Be₃Ni (P2₁/m, monoclinic) | isotropic Eliashberg theory in r2SCAN | Tc (iso. Eliashberg, r2SCAN, incl. any SOC correction): 0.4 K
Rb3TlRe4Se10 (R3), temperature: 300 | Boltzmann equation in PET-MAD, on a structure that the potential relaxed and DFT didn't | relative coherence contribution to the lattice thermal conductivity at 300 K (BTE, machine-learned potential): 57.00 % | four-phonon scattering fraction for heat-carrying phonons at 300 K (BTE, MLIP): 10.0 % | κ-weighted median phonon MFP (MLIP, BTE, 300 K): 19.4 nm | lattice thermal conductivity κa at 300 K (Boltzmann transport, ML potential): 0.23 W m-1 K-1 | MLIP-BTE κl ∥ b at 300 K: 0.23 W m-1 K-1 | lattice thermal conductivity along [001] at 300 K obtained by solving the BTE with MLIP force constants: 0.23 W m-1 K-1
BaMg₂N₄W (P3₁21, trigonal), temperature: 300 | Boltzmann equation in r2SCAN | mean κ_lat at T = 300 K obtained by solving the phonon Boltzmann equation with r2SCAN force constants: 7.94 W m-1 K-1 | κ_lat along the lowest-conductivity axis (T = 300 K, BTE, r²SCAN): 7.84 W m-1 K-1 | κph anisotropy ratio (max/min, 300 K, r2SCAN-BTE): 1.04 | mean relative phonon linewidth at 300 K (r2SCAN): 1.2 % | fraction of the phonon thermal conductivity carried by interband tunneling at 300 K (r2SCAN BTE): 3.69 %
GeN₂Zn (Pna2₁, orthorhombic) | r²SCAN | phonon thermal conductivity κph in the direction where it is highest, from the Boltzmann equation with r2SCAN at 300 K: 65.48 W m-1 K-1
Al₄C₇Si₄ (R-3m, rhombohedral) | HSE06 | calculated bandgap energy: 1.6 eV
Br₂Ca₂O (Ibam, orthorhombic) | G0W0 with spin-orbit coupling | calculated bandgap energy: 6.2 eV
Au₂BaSb₄Y₂Zn (I-42d, tetragonal) | r²SCAN | volumetric mass density: 8.03 g/cc | energy above the lowest-energy combination of other phases: 114 meV atom⁻¹ | cohesive energy of the solid: 3.69 eV/atom
CaMnS₄Si (Cmcm, orthorhombic) | r²SCAN | total magnetic moment per atom: 0.0 Bohr magnetons per atom
AlAs₇ (P2₁3, cubic) | r2SCAN+rVV10 | shear modulus μ: 9 GPa | tensile modulus: 23 GPa
HfNOSe₂Ta (P2₁, monoclinic) | r2SCAN+rVV10 | ΔHf: -1.8 eV/atom
O₄SmTa (Cmc2₁, orthorhombic) | r²SCAN | volumetric mass density: 8.25 g/cc | energy above the lowest-energy combination of other phases: 62 meV atom⁻¹ [experiment: O4SmTa (C2/c): density = 8.55 g/cm³ (X-ray diffraction)]
GeMg₂S₄ (Imma, orthorhombic) | HSE06 | calculated bandgap energy: 1.2 eV